Calculated properties

Within r2SCAN, Ni7Mg2Ca3 (R-3m) is found to have a nickel 3d occupation number per atom of 9.0 and a Ni 3d-band center vs. E_F (occupied states) of -1.56 eV. Within r²SCAN+rVV10, Bi2GaLa5 (Pbam) is found to have a compression modulus of 45 GPa.